reactant complex of the gas-phase abstraction Ru(C2H5)Cp(CO)2 + Cl → Ru(C2H4)Cp(CO)2 + HCl, doublet state | ωB97M-V//ωB97X-D3(BJ) (remark: not checked against measurements) | enthalpy change from the free reactants at 298 K -83.9 kJ/mol
reactant complex of the gas-phase reaction Hf(CH3O)3Cp + SiF(OH)(OSiH3)2 → Hf(OSiF(OSiH3)2)(CH3O)3 + CpH, singlet; second reactant: a molecular model of a silanol beside a fluoride; surface modeled: silica | ωB97M-V//ωB97X-D3(BJ) (remark: not checked against measurements) | enthalpy change from the free reactants at 298 K -69.9 kJ/mol
the reactant complex of the gas-phase oxidative addition RhCl(PF3) + HI → RhHClI(PF3), triplet | ωB97M-V//ωB97X-D3(BJ) (remark: not checked against measurements) | enthalpy change from the free reactants at 298 K -49.7 kJ/mol
reaction intermediate of NbCl₅ + Al(CH₃)₃ → Nb(CH₃)Cl₄ + Al(CH₃)₂Cl (ligand exchange, gas phase), S = 0, new bonds formed and old bonds not yet broken | ωB97M-V//ωB97X-D3(BJ) (remark: not checked against measurements) | enthalpy change from the free reactants at 298 K -80.9 kJ/mol
reactant complex of the gas-phase reaction RuCp2 + Si(OH)4 → Ru(OSi(OH)3)Cp + CpH, singlet; second reactant: a molecular model of a silanol, in a model with no Si-H; surface modeled: silica | PW6B95-D3(BJ)//ωB97X-D3(BJ) (remark: not checked against measurements) | enthalpy change from the free reactants at 298 K -31.8 kJ/mol
the reactant complex of the gas-phase abstraction GeCl2 + H → GeCl + HCl, doublet | r2SCAN-D4//ωB97X-D3(BJ) (remark: not checked against measurements) | enthalpy change from the free reactants at 298 K -154.6 kJ/mol
reactant complex of the gas-phase reaction Ru(C2H5)Cp(CO) + Si(OH)(NH2)3 → RuH(OSi(NH2)3)(C2H5)Cp(CO), singlet; second reactant: a molecular model of a silanol on nitride; surface modeled: silicon nitride | r2SCAN-D4//ωB97X-D3(BJ) (remark: not checked against measurements) | enthalpy change from the free reactants at 298 K -54.7 kJ/mol
product complex of the vapor-phase ligand redistribution RuCl₂(CO)₃ + BH₃ → RuHCl(CO)₃ + BH₂Cl, multiplicity = 1 | PW6B95-D3(BJ)//ωB97X-D3(BJ) (remark: not checked against measurements) | enthalpy change from the free reactants at 298 K -171.6 kJ/mol
initial complex formed by RhCl(CO)₂ and Si₂Cl₆ en route to Rh(SiCl₃)(CO)₂ and SiCl₄ via gas-phase silylation, multiplicity = 1 | r2SCAN-D4//ωB97X-D3(BJ) (remark: not checked against measurements) | enthalpy change from the free reactants at 298 K -58.2 kJ/mol
the reactant complex of the gas-phase reaction Al(CH3CH(CH3)O)(CH3)2 + Si(OCH3)(OSiH3)3 → Al(OSi(OSiH3)3)(CH3CH(CH3)O)(CH3) + C2H6, singlet; second reactant: a molecular model of a methoxy group; surface modeled: silica | ωB97M-V//ωB97X-D3(BJ) (remark: not checked against measurements) | enthalpy change from the free reactants at 298 K -104.2 kJ/mol
gas-phase MoO₂Cl₂···BH₃ adduct formed prior to ligand exchange to MoH(O)₂Cl and BH₂Cl, multiplicity = 1 | r2SCAN-D4//ωB97X-D3(BJ) (remark: not checked against measurements) | enthalpy change from the free reactants at 298 K -90.0 kJ/mol
reactant complex of the gas-phase ligand exchange CoCp2 + AlH3 → CoHCp + AlH2Cp, doublet state | PBE0-D3(BJ)//ωB97X-D3(BJ) (remark: not checked against measurements) | enthalpy change from the free reactants at 298 K -23.3 kJ/mol
complex formed between MoOCl₄ and HOSiH₂OSiH₂OH in the gas phase before they react to yield MoO(OSiH₂OSiH₂OH)Cl₃ and HCl, singlet; path: proton relay through the neighboring OH; second reactant: a molecular model of a pair of neighbouring silanols; surface modeled: silica | PW6B95-D3(BJ)//ωB97X-D3(BJ) (remark: not checked against measurements) | enthalpy change from the free reactants at 298 K -68.2 kJ/mol
reactant complex of the gas-phase reaction MoO2Br2 + Si(OCH3)(OSiH3)3 → MoO2(OSi(OSiH3)3)Br + CH3Br, singlet; second reactant: a molecular model of a methoxy group; surface modeled: silica | ωB97M-V//ωB97X-D3(BJ) (remark: not checked against measurements) | enthalpy change from the free reactants at 298 K -49.8 kJ/mol
the reactant complex of the gas-phase addition WO2Cl2 + N2H4 → WO(NH2NH)(OH)Cl2, singlet | ωB97M-V//ωB97X-D3(BJ) (remark: not checked against measurements) | enthalpy change from the free reactants at 298 K -97.1 kJ/mol
product complex of the gas-phase ligand exchange Rh(C2H4)2(acac) + BH3 → RhH(C2H4)2 + BH2OC(CH3)(CHC(CH3)(O)), singlet; acac: acetylacetonate | PW6B95-D3(BJ)//ωB97X-D3(BJ) (remark: not checked against measurements) | enthalpy change from the free reactants at 298 K -120.0 kJ/mol
product complex of the vapor-phase ligand redistribution AlCl₃ + AlH₃ → AlHCl₂ + AlH₂Cl, multiplicity = 1 | PW6B95-D3(BJ)//ωB97X-D3(BJ) (remark: not checked against measurements) | enthalpy change from the free reactants at 298 K -148.5 kJ/mol
the reactant complex of the gas-phase abstraction Cu(iPr-amd) + H → Cu(CH3CH(CH3)NC(CH3)NC(CH3)CH3) + H2, doublet; iPr-amd: N,N'-diisopropylacetamidinate | PW6B95-D3(BJ)//ωB97X-D3(BJ) (remark: not checked against measurements) | enthalpy change from the free reactants at 298 K -186.6 kJ/mol
gas-phase RuCl₂(CO)₃···BH₃ adduct formed prior to ligand exchange to RuHCl(CO)₃ and BH₂Cl, multiplicity = 1 | PW6B95-D3(BJ)//ωB97X-D3(BJ) (remark: not checked against measurements) | enthalpy change from the free reactants at 298 K -49.5 kJ/mol
product complex of the gas-phase ligand exchange Pt(acac)2 + AlCl3 → Pt(acac)Cl + Al(acac)Cl2, singlet; acac: acetylacetonate | r2SCAN-D4//ωB97X-D3(BJ) (remark: not checked against measurements) | enthalpy change from the free reactants at 298 K -170.4 kJ/mol
an intermediate of the gas-phase ligand exchange Ir(MeCp)(cod) + AlH3 → IrH(cod) + AlH2(MeCp), singlet, with both the old and the new bonds; cod: 1,5-cyclooctadiene | r2SCAN-D4//ωB97X-D3(BJ) (remark: not checked against measurements) | enthalpy change from the free reactants at 298 K -90.6 kJ/mol
initial complex formed by IrCl₃ and Si₂H₆ en route to Ir(SiH₃)Cl₂ and SiH₃Cl via gas-phase silylation, triplet multiplicity | PBE0-D3(BJ)//ωB97X-D3(BJ) (remark: not checked against measurements; strong spin-orbit coupling is left out) | enthalpy change from the free reactants at 298 K -138.5 kJ/mol
reactant complex of the gas-phase reaction Si(CH3)3(N(CH3)2) + cyclo[OSiH2OSiH2OSiH2] → Si(CH3)3(OSiH2OSiH2OSiH2N(CH3)2), singlet; second reactant: a molecular model of a siloxane ring of three Si; surface modeled: silica | PBE0-D3(BJ)//ωB97X-D3(BJ) (remark: not checked against measurements) | enthalpy change from the free reactants at 298 K -22.5 kJ/mol
the product complex of the gas-phase ligand exchange Rh(acac)(cod) + Zn(C2H5)2 → Rh(C2H5)(cod) + Zn(C2H5)(acac), singlet; acac: acetylacetonate, cod: 1,5-cyclooctadiene | ωB97M-V//ωB97X-D3(BJ) (remark: not checked against measurements) | enthalpy change from the free reactants at 298 K -71.6 kJ/mol
the reactant complex of the gas-phase ligand exchange MoCp2Cl2 + AlH3 → MoHCp2Cl + AlH2Cl, singlet | ωB97M-V//ωB97X-D3(BJ) (remark: not checked against measurements) | enthalpy change from the free reactants at 298 K -111.6 kJ/mol
reactant complex of the gas-phase insertion MoH2Cp2 + SiF2 → MoH(SiHF2)Cp2, multiplicity = 1 | r2SCAN-D4//ωB97X-D3(BJ) (remark: not checked against measurements) | enthalpy change from the free reactants at 298 K -59.4 kJ/mol
gas-phase SnCl₄···AlI₃ adduct formed prior to ligand exchange to SnCl₃I and AlClI₂, multiplicity = 1 | PBE0-D3(BJ)//ωB97X-D3(BJ) (remark: not checked against measurements) | enthalpy change from the free reactants at 298 K -36.0 kJ/mol
the product complex of the gas-phase ligand exchange GeCl4 + Zn(C2H5)2 → GeCl3CH2CH3 + Zn(C2H5)Cl, singlet | ωB97M-V//ωB97X-D3(BJ) (remark: not checked against measurements) | enthalpy change from the free reactants at 298 K -155.1 kJ/mol
reaction intermediate of HfI₄ + BH₃ → HfHI₃ + BH₂I (ligand exchange, gas phase), S = 0, new bonds formed and old bonds not yet broken | ωB97M-V//ωB97X-D3(BJ) (remark: not checked against measurements) | enthalpy change from the free reactants at 298 K -83.4 kJ/mol
reaction intermediate of WOF₄ + AlH(CH₃)₂ → WH(O)F₃ + Al(CH₃)₂F (ligand exchange, gas phase), S = 0, new bonds formed and old bonds not yet broken | PW6B95-D3(BJ)//ωB97X-D3(BJ) (ωB97X-V for some structures) (remark: not checked against measurements) | enthalpy change from the free reactants at 298 K -143.5 kJ/mol
reactant complex of the gas-phase ligand exchange Ir(Me-amd)(CO)2 + BH3 → IrH(CO)2 + BH2N(C(CH3)(NCH3))(CH3), singlet; Me-amd: N,N'-dimethylacetamidinate | r2SCAN-D4//ωB97X-D3(BJ) (remark: not checked against measurements) | enthalpy change from the free reactants at 298 K -107.8 kJ/mol
reaction intermediate of MoBr₄ + Al(CH₃)₂Cl → MoBr₃Cl + Al(CH₃)₂Br (ligand exchange, gas phase), S = 1, with both the original and the newly formed bonds | r2SCAN-D4//ωB97X-D3(BJ) (remark: not checked against measurements) | enthalpy change from the free reactants at 298 K -65.0 kJ/mol